1. orthorhombic NiSi (nickel monosilicide) (space group Pnma, orthorhombic), P hopping between interstitial positions, at rest P takes a site of Ni and pushes that atom out, at the highest saddle for diffusion within the (001) plane, P next to 4 Ni and 2 Si, host Ni displaced off the lattice sites: r2SCAN energy ħω of the lower of the two P modes transverse to the diffusion path (frozen lattice) 44 meV, energy ħω of the higher of the two P modes transverse to the diffusion path (frozen lattice) 51 meV